- CdZn4Te5 [P3m1]: r2SCAN+rVV10 density 5.73 g/cm³, energy above competing phases 18 meV/atom, cohesive energy 2.57 eV/atom